Q: What does r2SCAN on r2SCAN+rVV10 geometries give for a surface Ta atom (bonded to H and 5 N; 0.6 Å below the adsorbate-free surface's top heavy atom; one of 3 alike) beside reacted SiH3Cl (split into SiH2 (on N and Ta), H (on Ta) and Cl (on Ta)) on clean, distorted cubic TaN(100) surface (surface coverage 0.65 nm⁻²) (remark: the thin slab distorts; the surface is metastable, as it has a lower form; other products may be lower)?
A: The ground-state Bader charge of Ta is 1.73 e, the Bader charge of Ta with the core hole (hole charge included) is 1.21 e and the spread of initial-state Ta 4f7/2 binding-energy shifts over like sites (maximum minus minimum) is 0.17 eV.